harmonic transition-state theory on optB88-vdW//rev-vdW-DF2 run on reaction Ru(CH2CHCHCH2)(PhEt)* → Ru(cyclo[C(CH2CH2)CHCHCHCHCH])(CH2CHCHCH2)* + H* on Ru(10-15) precovered with 5.9 CO per nm², 1.69 nm² cell, PhEt: ethylbenzene (remark: the same calculation in rev-vdW-DF2 missed its lab check on clean surfaces' barriers; any barrier to entering the layer is left out; may be too fast, as any rise to the separated fragments isn't counted) finished: log10 of the reaction probability per collision from the gas (300 °C, if the layer doesn't block it) = 0.0
harmonic transition-state theory on r²SCAN+rVV10//rev-vdW-DF2 run on Ni(CH2CHCH2)2* dissociation into Ni(CH2CHCH2)(CH2CHCH)* and H* on Si-terminated NiSi2(111) with 15.6 preadsorbed Ni atoms per nm², 1.15 nm² cell (remark: the same calculation in rev-vdW-DF2 missed its lab check on clean surfaces' barriers; the barrier may be too low, as DFT didn't follow the whole path; may be too fast, as any rise to the separated fragments isn't counted) finished: log10 of the reaction probability per collision from the gas (300 °C) = 0.0
harmonic transition-state theory on RPBE//rev-vdW-DF2 run on the reaction Rh(EtCp)(cod)* → Rh(cyclo[CH2CH2CHCHCH2CHCHCH])(EtCp)* + H* on Rh(211) precovered with 1.1 (EtCp) per nm², 1.78 nm² cell, cod: 1,5-cyclooctadiene (remark: may be too fast, as any rise to the separated fragments isn't counted) finished: log10 of the reaction probability per collision from the gas (300 °C, if the layer doesn't block it) = -24.1
harmonic transition-state theory on RPBE//rev-vdW-DF2 run on IrF6* → IrF5* + F* on Si-terminated IrSi(011) (b < a < c) with 7.6 I nm⁻² preadsorbed, 1.57 nm² cell (remark: the layer rearranges into a higher form than its reference, and a lower one may exist; any barrier to entering the layer is left out; may be too fast, as any rise to the separated fragments isn't counted) finished: log10 of the reaction probability per collision from the gas (300 °C, if the layer doesn't block it) = -1.3
harmonic transition-state theory on RPBE//rev-vdW-DF2 run on reaction Ti(N(CH3)2)3(Cp)* → Ti(cyclo[CCHCHCHCH])(N(CH3)2)3* + H* on Si-terminated C54-TiSi2(111) precovered with 8.8 Si per nm², 1.82 nm² cell (remark: the search may have missed a lower arrangement of the layer; the barrier may be too low, as DFT didn't follow the whole path; may be too fast, as any rise to the separated fragments isn't counted) finished: log10 of the reaction probability per collision from the gas (300 °C) = -22.9
harmonic transition-state theory on optB88-vdW//rev-vdW-DF2 run on CH3CH2OH* dissociation to CH3CH2O* + H* on CH2CHCH2/Mo(110) with 2.7 CH2CHCH2 species/nm², 1.12 nm² cell (remark: the same calculation in rev-vdW-DF2 missed its lab check on clean surfaces' barriers; any barrier to entering the layer is left out) finished: log10 of the reaction probability per collision from the gas (300 °C, if the layer doesn't block it) = 0.0
harmonic transition-state theory on rev-vdW-DF2 run on reaction Ir(MeCp)(cod)* → Ir(MeCp)* + cod* on Ir(111) precovered with 7.4 O per nm², 1.61 nm² cell, cod: 1,5-cyclooctadiene (remark: this method missed its lab check on clean surfaces' barriers; DFT didn't follow the whole path; may be too fast, as any rise to the separated fragments isn't counted) finished: log10 of the reaction probability per collision from the gas (300 °C, if the layer doesn't block it) = -9.0
harmonic transition-state theory on rev-vdW-DF2 run on the reaction TaF5* → TaF4* + F* on Si-terminated TaSi2(10-12) precovered with 15.7 Si per nm², 1.53 nm² cell (remark: this method missed its lab check on clean surfaces' barriers; the layer has a lower arrangement that the search missed; the surface itself rearranges; the layer is metastable) finished: log10 of the reaction probability per collision from the gas (300 °C) = 0.0